Simulation summary

α-GeTe (R3m) by GLLB-SC -> orientationally averaged effective hole mass (harmonic average) 0.225 m₀; vs measured: hole mass 0.3 m_e (2e+20 carriers per cm³, density-of-states)
RuMoCSi (P3m1) by DFT (PBEsol) -> mean density of states in a window of roughly ±0.2 eV centred on E_F 0.976 states/eV per atom, ⟨v_F⟩ 2.257 10⁵ m/s, Hill shear modulus 77.10 GPa, Young's modulus (Voigt–Reuss–Hill average) 210.5 GPa, C11 347.1 GPa, C12 158.4 GPa
wurtzite ZnO (P63mc) by DFT (PBEsol) -> electron effective mass m* 0.13 m₀; vs measured: electron mass 0.27 m_e (mean value)
PbF2 (Fm-3m) by DFT (PBEsol) -> Hill shear modulus 24.08 GPa, Young's modulus (Voigt–Reuss–Hill average) 65.47 GPa, C11 113.2 GPa, C12 59.66 GPa, C44 22.44 GPa, Poisson's ratio (Hill) 0.359; vs measured: shear modulus 22.43 GPa (fluorite, single crystal, 298 K, Hill average of single-crystal constants, resonance), Young's modulus 60.6 GPa (β), C11 88.8 GPa (cubic, single crystal, 300 K), C12 46 GPa (cubic), C44 24.54 GPa (fluorite, single crystal), Poisson's ratio 0.33 (β)